We ran r2SCAN on r2SCAN+rVV10 geometries on an N atom (bonded to 2 C and Hf) of intact adsorbed Hf(NMe2)4 on a-InGaZnO4 with OH coverage of 6.9 nm⁻² (areal coverage of 0.86 per square nanometer) (remark: one small patch, and a learned potential made the glass; the surface is metastable, as it has a lower form) and found that its initial-state Bader charge of N (no core hole) is -1.28 e, its final-state partial charge on N from Bader analysis, including the charge of the core hole is -1.21 e and its increase in the adsorbate's Bader electron population with the core hole (an overestimate of the charge transfer) is 0.15. We ran r2SCAN on r2SCAN+rVV10 geometries on an N atom (bonded to 3 C, and to Mo of the surface) of intact adsorbed NMe3 on bare Mo(110) slab (areal coverage of 0.89 per square nanometer) and found that its initial-state Bader charge of N (no core hole) is -1.13 e, its final-state partial charge on N from Bader analysis, including the charge of the core hole is -1.15 e and its increase in the adsorbate's Bader electron population with the core hole (an overestimate of the charge transfer) is 0.36.